DFT results

Ni11Mn3O16 (space group C2/m), (100) surface plane by r2SCAN+U => surface energy 2.1 J/m2
Hf2Co3Ni (space group R-3m) by r2SCAN meta-GGA => volume 14 Å³/atom
HgCd4ZnTe2Se4 (space group C2) by r2SCAN+rVV10 => density 6.07 g/cm³, energy above competing phases 44 meV/atom, cohesive energy 2.53 eV/atom
TaSi2 (tantalum disilicide) (space group I4/mmm) by r2SCAN meta-GGA => formation energy -0.4 eV/atom; vs experiment: TaSi2 (hexagonal, P6222): formation enthalpy = -28.5 kcal/mol, or -0.412 eV/atom (298 K)
LiVO3 (lithium metavanadate) (space group Pbcn) by r2SCAN+U => density 2.98 g/cm³, energy above competing phases 6 meV/atom; vs experiment: LiVO3 (monoclinic, C2/c): density = 3.0005 g/cm³
Ti4CuAu3 (space group Pmma), (010) surface plane by r2SCAN meta-GGA => surface energy 1.7 J/m2
Sc4Co7Ge (space group P-3m1) by r2SCAN meta-GGA => largest atomic moment 1.71 μB, magnetisation 0.62 T, size of the spin polarisation at Fermi level 49 %, lead of parallel spins over the best other order 10 meV per magnetic atom
Zn7Ge(SH)8Cl8 (space group P1) by r2SCAN meta-GGA => volume 21 Å³/atom
Ru5ZnAl7 (space group P4/nmm) by r2SCAN meta-GGA => spin polarisation of the current, negative for the minority spin 0.00 %, lowest plasma frequency of any direction 1.28 eV, highest plasma frequency of any direction 4.97 eV, resistivity times mean free path 17.6 10⁻¹⁶ Ω m², resistivity times mean free path, along the best axis 12.2 10⁻¹⁶ Ω m², resistivity times mean free path, along the worst axis 152.4 10⁻¹⁶ Ω m²
Si2(CN2)N2 (space group Aea2) by r2SCAN+rVV10 => volume 13 Å³/atom
AgIn3Se5 (space group Cm) by r2SCAN+rVV10 => net magnetic moment 0.0 μB/atom
Th4CN3 (space group Pm-3m), (100) surface plane by RPBE => adsorption energy of H by RPBE -0.30 eV